Computed values

Task: estimate the PET-OMat-S (machine-learned potential) result for TaNbP2 in Pc.
Answer: average volume per atom 16 A^3/atom

Q: What does SevenNet-0 (machine-learned potential) give for Ba6Sr6Pb4SO3 in Fmm2?
A: The average volume per atom is 33 A^3/atom.